First-principles data

We ran DFT (PBEsol) on ordered NaSr0.5Ca0.5Sb (space group P-4m2) (SL with (m, n) = (3, 3)) and found that its E_form is -0.8 eV per atom.
We ran DFT (r2SCAN) on CoNiPdPt3Si6 (space group Pm) and found that its E_form is -0.5 eV per atom.
When ZnAsP (space group R3m) is calculated with SCAN+rVV10 (remark: doubtful: it includes the strain energy of another functional's geometry), the E_form is 0.2 eV per atom.
When RhTa (space group P4/mmm) is calculated with hybrid DFT (HSE06) (remark: doubtful: it includes the strain energy of another functional's geometry), the E_form is -0.6 eV per atom.